First-principles data

Q: What does r2SCAN+rVV10 give for a single W adatom on Pd-substituted Al(111) (Pd in 1/4 of the top layer) (remark: this method missed its lab check on metal adatoms; functionals disagree on its spin; the added element's arrangement is assumed; one such structure, met by chance)?
A: The ΔE<sub>ads</sub> relative to the free atom, after incorporation into or rearrangement of the surface is -6.946 eV.

Q: What does r2SCAN+rVV10 give for a single Pt adatom on 3% biaxially tensile-strained Cu(110) (remark: this method missed its lab check on metal adatoms; one such structure, met by chance)?
A: The ΔE<sub>ads</sub> relative to the free atom, after incorporation into or rearrangement of the surface is -6.220 eV.

Q: What does r2SCAN+rVV10 give for a single Co adatom on Bi-substituted Ta(110) (Bi in 1/4 of the top layer) (remark: this method missed its lab check on metal adatoms; functionals disagree on its spin; the added element's arrangement is assumed; one such structure, met by chance)?
A: The ΔE<sub>ads</sub> relative to the free atom, after incorporation into or rearrangement of the surface is -5.765 eV.